| compound | space group | case | theory | remark | result | observed |
|---|---|---|---|---|---|---|
| GeSi3 | P-4m2 | - | DFT-r2SCAN | - | volume 21 Å³/atom | - |
| BaSiO3 | Amm2 | under biaxial strain of +1% in the (001) plane | DFT-PBEsol | - | volume 13 Å³/atom | - |
| Li2TaNbO6 | C2 | - | HSE06@PBE | - | theoretical band gap 5.8 eV | - |
| Mg2CdZnS4 | I-42m | under biaxial strain of +1.2% in the (001) plane | DFT (LDA) | - | energy relative to the unstrained cell 1.171 meV/atom; mean in-plane stress, positive in tension 0.706 GPa | - |
| KLaHf2O6 | Amm2 | under 8 GPa | SevenNet-l3i5 (machine-learned potential) | - | volume 13 Å³/atom | - |
| zinc-blende GaAs | - | +2% [110] uniaxial strain | bond-order (force field) | - | energy relative to the unstrained cell 2.997 meV/atom; uniaxial stress, positive in tension 2.118 GPa | - |
| body-centered tetragonal ZnO | - | under 6 GPa | DFT-PBEsol | - | lowest optical phonon at the zone centre (negative if imaginary) 18.50 cm⁻¹ | - |
| YFe2O4 | C2 | - | PBE+U | - | largest spin moment on one atom 4.230 μB | - |
| RbNi4In2 | I4/mcm | - | DFT-PBE | - | volume 19 Å³/atom | - |
| AgCuSn | I4mm | under 16 GPa | DFT-r2SCAN | - | density of states within about 0.2 eV of the Fermi level 0.235 states/eV per atom; mean Fermi velocity 11.38 10⁵ m/s | - |
| HfCrN2 | P-6m2 | fixed HfWN2 cell | r2SCAN+rVV10 | doubtful | theoretical band gap 0.0 eV | - |
| LaYO3 | P3m1 | - | DFT-PBEsol | - | mean electron mass 0.97 m_e | - |
| CoAl2 | Cmcm | - | DFT (LDA) | - | density of states within about 0.2 eV of the Fermi level 0.486 states/eV per atom | - |
| SnSi5C6 | P3m1 | - | PET-OMat-S (machine-learned potential) | - | energy of formation 0.0 eV/atom | - |
| MgZn3O4 | P-4m2 | +1.5% [110] uniaxial strain | DFT-PBEsol | - | mean transverse strain -0.650 % | - |
| Sn2GeSi | Pmm2 | under biaxial strain of -0.75% in the (100) plane | DFT-PBEsol | - | density of states within about 0.2 eV of the Fermi level 0.069 states/eV per atom; energy relative to the unstrained cell 1.252 meV/atom; mean in-plane stress, positive in tension -0.861 GPa | - |
| baddeleyite-type TiO2 | P21/c | - | HSEsol | - | theoretical smallest direct gap 3.735 eV | TiO2 (anatase, I41/amd): smallest direct gap 3.5 eV |
| SrCaCu2O4 | P4/mmm | under biaxial strain of -2% in the (110) plane | PET-OMat-S (machine-learned potential) | - | volume 12 Å³/atom | - |
| ScGaAl2N4 | Cm | under 5 GPa | DFT-PBE | - | hole mass (harmonic mean over directions) 2.043 m_e | - |
| HfZrSe4 | - | isolated sheet, uniaxial strain of +1.5% parallel to the shortest primitive vector | DFT-PBEsol | - | theoretical smallest direct gap 0.389 eV | - |
| β-PbF2 | - | - | GW (G₀W₀@PBE) | - | theoretical smallest direct gap 6.521 eV | band gap 5.0 eV (cubic) |
| FeNi2 | Cmcm | - | DFT-PBE | - | density 8.580 g/cm³; mean distance to the nearest neighbour 2.483 Å; lattice constant a 3.544 Å; lattice constant b 10.65 Å; lattice constant c 3.552 Å | FeNi2 (awaruite, Pm-3m): density 8.1 g/cm³ (natural mineral, specific gravity, minor Co, S and SiO2) |
| Sr2TiSnO6 | C2/m | on the lattice of Sr2ZrSnO6 | DFT-PBEsol | - | theoretical smallest direct gap 2.269 eV | - |
| Cu2Cr2PAs | P4mm | shear strain of +5.4% between the [110] and [001] directions | PET-OMat-S (machine-learned potential) | - | energy relative to the unstrained cell 4.964 meV/atom; shear stress 2.187 GPa | - |